Calculated properties

Crystal	Case	Theory	Result
the reactant complex of the gas-phase ligand exchange Ru(EtCp)(dmpd) + Al(CH3)3 → Ru(EtCp)(CH3) + Al(dmpd)(CH3)2	singlet; dmpd: 2,4-dimethylpentadienyl	ωB97X-D3(BJ)	r_Ru–C (bond cleaved in the reaction) 2.14 Å; Mayer bond order of the reaction's scissile Ru–C bond 2.93; r_Al–C (bond cleaved in the reaction) 1.99 Å; Mayer bond order of the reaction's scissile Al–C bond 1.06; d(Ru–C) for the bond formed by the reaction 3.84 Å; MBO(Ru–C) for the bond formed during the reaction 0.00
reactant complex of the gas-phase reaction Ru(C2H5)Cp(CO)2 + Si(OH)(OSiH3)3 → RuCp(OH)(CO)2 + Si(OSiH3)3(CH2CH3)	singlet; second reactant: a molecular model of a lone silanol; surface modeled: silica	ωB97X-D3(BJ)	r_Ru–C (bond cleaved in the reaction) 2.13 Å; Mayer bond order of the reaction's scissile Ru–C bond 0.90; r_Si–O (bond cleaved in the reaction) 1.63 Å; Mayer bond order of the reaction's scissile Si–O bond 1.31; d(Ru–O) for the bond formed by the reaction 4.31 Å; MBO(Ru–O) for the bond formed during the reaction 0.00
the gas-phase ligand exchange Ru(C2H5)Cp(CO)2 + SiCl4 → RuCpCl(CO)2 + SiCl3CH2CH3	-	ωB97X-D3(BJ)	reacting Ru-C bond length in reactant 1 2.13 Å; Mayer bond index for the Ru-C bond that reacts in the first reactant 0.91; Hirshfeld charge of Ru in the first reactant 0.33 e; bond distance d(Si–Cl) (reactant 2, reacting bond) 2.02 Å; second-reactant Mayer bond order for the Si–Cl bond that undergoes reaction 1.25; Hirshfeld charge of the silicon atom in the second reactant 0.34 e
the transition state of the gas-phase protolysis Ru(C2H5)Cp(CO)2 + HCl → RuCpCl(CO)2 + C2H6	singlet path, step 1 of 2	ωB97X-D3(BJ)	r_Ru–C (bond cleaved in the reaction) 2.32 Å; Mayer bond order of the reaction's scissile Ru–C bond 0.58; r_H–Cl (bond cleaved in the reaction) 1.76 Å; Mayer bond order of the reaction's scissile H–Cl bond 0.44; d(Ru–Cl) for the bond formed by the reaction 3.36 Å; MBO(Ru–Cl) for the bond formed during the reaction 0.11
reactant complex of the gas-phase ligand exchange Ru(C2H5)Cp(CO)2 + AlH3 → RuH(C2H5)(CO)2 + AlH2Cp	total electron spin 0	ωB97X-D3(BJ)	r_Ru–C (bond cleaved in the reaction) 2.23 Å; Mayer bond order of the reaction's scissile Ru–C bond 2.04; r_Al–H (bond cleaved in the reaction) 1.60 Å; Mayer bond order of the reaction's scissile Al–H bond 0.94; d(Ru–H) for the bond formed by the reaction 3.46 Å; MBO(Ru–H) for the bond formed during the reaction 0.00
gas-phase reaction Ru(EtCp)2 + Si(OH)(NH2)3 → Ru(OSi(NH2)3)(EtCp) + EtCpH	second reactant: a molecular model of a silanol on nitride; surface modeled: silicon nitride; EtCpH: 1-ethylcyclopentadiene	ωB97X-D3(BJ)	reacting Ru-C bond length in reactant 1 2.16 Å; Mayer bond index for the Ru-C bond that reacts in the first reactant 2.42; Hirshfeld charge of Ru in the first reactant 0.30 e; bond distance d(H–O) (reactant 2, reacting bond) 0.96 Å; second-reactant Mayer bond order for the H–O bond that undergoes reaction 0.94
the gas-phase ligand exchange Ru(EtCp)(dmpd) + Al(CH3)3 → Ru(dmpd)(CH3) + Al(EtCp)(CH3)2	dmpd: 2,4-dimethylpentadienyl	ωB97X-D3(BJ)	reacting Ru-C bond length in reactant 1 2.18 Å; Mayer bond index for the Ru-C bond that reacts in the first reactant 2.23; Hirshfeld charge of Ru in the first reactant 0.34 e; bond distance d(Al–C) (reactant 2, reacting bond) 1.96 Å; second-reactant Mayer bond order for the Al–C bond that undergoes reaction 1.05; Hirshfeld charge of the aluminum atom in the second reactant 0.59 e
gas-phase protolysis Ru(C2H5)Cp(CO)2 + HCl → Ru(C2H5)Cl(CO)2 + CpH	-	ωB97X-D3(BJ)	reacting Ru-C bond length in reactant 1 2.25 Å; Mayer bond index for the Ru-C bond that reacts in the first reactant 1.82; Hirshfeld charge of Ru in the first reactant 0.33 e; bond distance d(H–Cl) (reactant 2, reacting bond) 1.28 Å; second-reactant Mayer bond order for the H–Cl bond that undergoes reaction 0.99
gas-phase protolysis Ru(CH3)Cp(CO)2 + N2H4 → Ru(NH2NH)Cp(CO)2 + CH4	-	ωB97X-D3(BJ)	reacting Ru-C bond length in reactant 1 2.12 Å; Mayer bond index for the Ru-C bond that reacts in the first reactant 0.94; Hirshfeld charge of Ru in the first reactant 0.33 e; bond distance d(H–N) (reactant 2, reacting bond) 1.02 Å; second-reactant Mayer bond order for the H–N bond that undergoes reaction 0.99
gaseous RuMe4⁺	doublet, cation of: tetramethylruthenium	ωB97X-D3(BJ)	r(Ru-C) (center to ligand) 1.968 Å; smallest C–Ru–C bond angle 108 deg; widest C–Ru–C angle 110 deg
product complex of the gas-phase silylation Ru(CH3)Cp(CO)2 + SiH4 → Ru(SiH3)(CH3)(CO)2 + CpH	total electron spin 0	ωB97X-D3(BJ)	r_Ru–C (bond cleaved in the reaction) 2.16 Å; Mayer bond order of the reaction's scissile Ru–C bond 2.19; r_H–Si (bond cleaved in the reaction) 5.42 Å; Mayer bond order of the reaction's scissile H–Si bond 0.00; d(Ru–Si) for the bond formed by the reaction 2.43 Å; MBO(Ru–Si) for the bond formed during the reaction 0.77
transition state of the gas-phase ligand exchange Ru(C2H5)Cp(CO)2 + AlH3 → RuH(C2H5)(CO)2 + AlH2Cp	S = 0 pathway, step 1 of 2	ωB97X-D3(BJ)	r_Ru–C (bond cleaved in the reaction) 2.27 Å; Mayer bond order of the reaction's scissile Ru–C bond 1.22; r_Al–H (bond cleaved in the reaction) 1.60 Å; Mayer bond order of the reaction's scissile Al–H bond 0.78; d(Ru–H) for the bond formed by the reaction 2.36 Å; MBO(Ru–H) for the bond formed during the reaction 0.15